[r²SCAN] C1 Cu1 Ru1 Y2 [P4/mmm, No. 123]: interband ε2 (0.5 eV) = 34, interband ε2 (0.75 eV) = 25, interband ε2 (1 eV) = 19, interband ε2 (1.25 eV) = 19, interband ε2 (1.5 eV) = 17, interband ε2 (2 eV) = 13
[r2SCAN+rVV10] Y2Bi [I4/mmm]: interband ε2 (0.5 eV) = 28, interband ε2 (0.75 eV) = 20, interband ε2 (1 eV) = 18, interband ε2 (1.25 eV) = 14, interband ε2 (1.5 eV) = 11, interband ε2 (2 eV) = 9.0
[r²SCAN] Ge2 Ir1 La1 Ru1 [I4̄m2, No. 119]: interband ε2 (0.5 eV) = 19, interband ε2 (0.75 eV) = 21, interband ε2 (1 eV) = 20, interband ε2 (1.25 eV) = 13, interband ε2 (1.5 eV) = 13, interband ε2 (2 eV) = 15
[r²SCAN] ScCoRuSi2 [I-4m2]: interband ε2 (3 eV) = 12, interband ε2 (5 eV) = 8.1
[r²SCAN] LaZrPd2 [P4/mmm]: interband ε2 (0.5 eV) = 50, interband ε2 (0.75 eV) = 36, interband ε2 (1 eV) = 27, interband ε2 (1.25 eV) = 19, interband ε2 (1.5 eV) = 15, interband ε2 (2 eV) = 14
[r²SCAN] Co1 Mn1 P2 Sr1 [I4̄m2, No. 119]: interband ε2 (0.5 eV) = 16, interband ε2 (0.75 eV) = 16, interband ε2 (1 eV) = 15, interband ε2 (1.25 eV) = 16, interband ε2 (1.5 eV) = 15, interband ε2 (2 eV) = 11
[r²SCAN] C2 Ga2 Ta3 Ti1 [P3m1, No. 156]: interband ε2 (3 eV) = 18, interband ε2 (5 eV) = 12
[r²SCAN] Ir4 La1 Sc5 [P4/mmm, No. 123]: interband ε2 (3 eV) = 7.9, interband ε2 (5 eV) = 16